Computed values

Task: estimate the PET-OMat-S (machine-learned potential) result for ordered Sn0.25Si0.75 (P-4m2, no. 115) (biaxially strained by +3% in the (001) plane, cell otherwise fixed) (remark: without LO-TO splitting).
Answer: highest-frequency Γ mode without LO–TO splitting 410 cm-1

Q: What does GGA-PBEsol give for CdSnSi2O6 (C2/c)?
A: The electron band mass is 1.98 m_e.

Task: estimate the r²SCAN result for ReMoTe4 (P-6m2, no. 187) (remark: doubtful: it includes the strain energy of another functional's geometry).
Answer: ΔEf -0.1 eV atom⁻¹

Task: estimate the PET-MAD-S 1.6 (machine-learned potential) result for AlGa2As3 (P6_3mc, no. 186).
Answer: average volume per atom 23 Å^3/atom

Task: estimate the GGA-PBE result for ordered In0.75Al0.25 (P-6m2, no. 187).
Answer: electronic density of states near the Fermi level (within about 0.2 eV) 0.456 states/eV per atom and average Fermi velocity 10.99 10⁵ m/s

Q: What does GGA-PBEsol give for RuW (P4/mmm, no. 123) (in the NbRu lattice)?
A: The electronic density of states near the Fermi level (within about 0.2 eV) is 1.447 states/eV per atom, the average Fermi velocity is 3.954 10⁵ m/s, the C11 is 192.5 GPa, the C12 is 256.1 GPa, the C13 is 279.4 GPa and the C33 is 264.4 GPa.

Q: What does r²SCAN+D3(BJ) give for GaInSSe (P-6m2, no. 187)?
A: The calculated Eg is 1.0 eV.

Task: estimate the DFT-LDA result for WMo3Te8 (Imm2) (+3% biaxial strain in the (010) plane).
Answer: calculated Eg 0.4 eV

Task: estimate the GGA-PBEsol result for Y6ScAlN8 (P2/m) (+1.5% uniaxial strain along [100]).
Answer: average volume per atom 13 Å^3/atom

Q: What does revPBE give for beta-nickel diarsenide?
A: The calculated Eg is 0.0 eV.
Experiment gives it a band gap of 0.05 eV (β, rammelsbergite, marcasite type, ceramic, approximate thermal gap from 400-500 K data, sintered sample, resistivity versus temperature).

Q: What does MACE-MPA-0 (machine-learned potential) give for TaRhSr4O8 (C2/m, no. 12)?
A: The ΔEf is -2.7 eV atom⁻¹.

Task: estimate the PET-MAD-S 1.6 (machine-learned potential) result for SnPb7S4Se4 (Cmmm, no. 65).
Answer: ΔEf -0.7 eV atom⁻¹